DFT (PBEsol) run on KCl finished: static permittivity = 5.3 [measured: static permittivity 4.64 (302.5 K, at 1 MHz)]